1. beta-Ga2O3 (C2/m), Li on Ga's site next to Si on Ga's site, charge +1, spin 1, on the Ga site with 4 O at a mean 1.84 Å and the Ga site with 4 O at a mean 1.84 Å, about C1 symmetry, nucleus: Li with 4 O at 1.84 to 1.97 Å, part of the defect, 1.97 Å from the atom with the most spin: PBEsol on HSE06 geometries ⁷Li isotropic hyperfine coupling constant -2.29 MHz, ⁷Li dipolar hyperfine coupling T (A∥ = a_iso + 2T) -1.18 MHz, CQ(⁷Li) -0.12 MHz, net unpaired spin inside the atomic Voronoi polyhedron -0.005 electrons